Computed values

Compound  Space group  System  Functional  Remark  Result
monoclinic HfO2  -  S-on-O substitution, charge +3, spin 1/2, on the O site with 3 Hf at a mean 2.08 Å, about C1 symmetry, nucleus: Hf with 6 O at 2.01 to 2.29 Å and 1 S at 2.49 Å, 2.49 Å from the atom with the most spin  HSE06  this charge is never the stable one  net spin on the atom (in its Voronoi cell) -0.001 electrons; net d spin on the atom (in its PAW sphere) -0.002 electrons
4H-SiC  -  interstitial Fe atom, 4H polytype, charge +1, spin 3/2, about C3v symmetry, nucleus: Si with 4 C at 1.81 to 2.01 Å and 1 Fe at 2.15 Å, 2.15 Å from the atom with the most spin, mean of 3 alike  HSE06  -  net spin on the atom (in its Voronoi cell) 0.009 electrons; net s spin on the atom (in its PAW sphere) -0.003 electrons; net p spin on the atom (in its PAW sphere) 0.008 electrons; net d spin on the atom (in its PAW sphere) -0.004 electrons
alpha-quartz SiO2  -  defect pair of a C-on-Si substitution and a C-on-O substitution, charge +1, spin 1/2, about C1 symmetry, nucleus: Si with 4 O at 1.59 to 1.70 Å, 4.01 Å from the atom with the most spin  HSE06  -  net spin on the atom (in its Voronoi cell) 0.003 electrons; net s spin on the atom (in its PAW sphere) 0.001 electrons; net p spin on the atom (in its PAW sphere) 0.001 electrons; net d spin on the atom (in its PAW sphere) 0.001 electrons
diamond cubic Si  Fd-3m  Ge on Si's site next to a vacancy of Si, charge +1, spin 1/2, about Cs symmetry, nucleus: Ge with 3 Si at 2.40 to 2.44 Å, part of the defect, 3.78 Å from the atom with the most spin  HSE06  sensitive to the k-mesh  net spin on the atom (in its Voronoi cell) 0.058 electrons; net s spin on the atom (in its PAW sphere) 0.008 electrons; net p spin on the atom (in its PAW sphere) 0.022 electrons; net d spin on the atom (in its PAW sphere) 0.001 electrons
beta-Si3N4  -  Au-on-Si substitution, charge -2, spin 1/2, about C1 symmetry, nucleus: Si with 4 N at 1.67 to 1.75 Å, 3.14 Å from the atom with the most spin  r2SCAN on HSE06 geometries  -  net spin on the atom (in its Voronoi cell) 0.011 electrons